Calculated properties

Pd<sub>2</sub>RhTe<sub>6</sub> [C2/m]
functional: r2SCAN+rVV10
Fermi-level DOS projected onto Pd 4d orbitals (per eV per Pd atom): 0.14
Fermi-level DOS projected onto Rh 4d orbitals (per eV per Rh atom): 0.25
Fermi-level DOS projected onto Te 5s orbitals (per eV per Te atom): 0.013
Fermi-level DOS projected onto Te 5p orbitals (per eV per Te atom): 0.36

LaYRh<sub>2</sub>Ga<sub>2</sub> [P-3m1]
functional: r2SCAN meta-GGA
Fermi-level DOS projected onto La 5d orbitals (per eV per La atom): 0.57
Fermi-level DOS projected onto La 4f orbitals (per eV per La atom): 0.086
Fermi-level DOS projected onto Y 4d orbitals (per eV per Y atom): 0.53
Fermi-level DOS projected onto Rh 4d orbitals (per eV per Rh atom): 0.40
Fermi-level DOS projected onto Ga 4s orbitals (per eV per Ga atom): 0.042
Fermi-level DOS projected onto Ga 4p orbitals (per eV per Ga atom): 0.55

Cu<sub>3</sub>CrSe<sub>4</sub> [I-42m]
functional: r2SCAN meta-GGA
Fermi-level DOS projected onto Cu 3d orbitals (per eV per Cu atom): 0.41
Fermi-level DOS projected onto Cr 3d orbitals (per eV per Cr atom): 0.48
Fermi-level DOS projected onto Se 4p orbitals (per eV per Se atom): 0.46

Mn2Fe2Ru [C2/m]
functional: r2SCAN meta-GGA
Fermi-level DOS projected onto Mn 3d orbitals (per eV per Mn atom): 0.36
Fermi-level DOS projected onto Fe 3d orbitals (per eV per Fe atom): 0.50
Fermi-level DOS projected onto Ru 4d orbitals (per eV per Ru atom): 0.72

Y2Ta3Ge4 [P21/c]
functional: r2SCAN meta-GGA
Fermi-level DOS projected onto Y 4d orbitals (per eV per Y atom): 0.46
Fermi-level DOS projected onto Ta 5d orbitals (per eV per Ta atom): 0.75
Fermi-level DOS projected onto Ge 4s orbitals (per eV per Ge atom): 0.007
Fermi-level DOS projected onto Ge 4p orbitals (per eV per Ge atom): 0.11

LaNi<sub>3</sub>P<sub>2</sub> [C2/m]
functional: r2SCAN meta-GGA
Fermi-level DOS projected onto La 5d orbitals (per eV per La atom): 0.60
Fermi-level DOS projected onto La 4f orbitals (per eV per La atom): 0.098
Fermi-level DOS projected onto Ni 3d orbitals (per eV per Ni atom): 0.90
Fermi-level DOS projected onto P 3p orbitals (per eV per P atom): 0.41

WRe<sub>3</sub>Be<sub>8</sub> [P3m1]
functional: r2SCAN meta-GGA
Fermi-level DOS projected onto W 5d orbitals (per eV per W atom): 0.47
Fermi-level DOS projected onto Re 5d orbitals (per eV per Re atom): 0.57

Sr<sub>2</sub>Nb<sub>2</sub>O<sub>5</sub>N [P4/mmm]
functional: r2SCAN meta-GGA
Fermi-level DOS projected onto Sr 4d orbitals (per eV per Sr atom): 0.034
Fermi-level DOS projected onto Nb 4d orbitals (per eV per Nb atom): 0.82
Fermi-level DOS projected onto O 2p orbitals (per eV per O atom): 0.037
Fermi-level DOS projected onto N 2p orbitals (per eV per N atom): 0.017